First-principles data

Task: estimate the DD-RSH-CAM result for K on Al's site in InAlP2 (space group P-4m2).
Answer: distance between K and its nearest neighbor P in the -2 charge state 2.89 Å and K displacement from the ideal lattice site, charge state -2 0.73 Å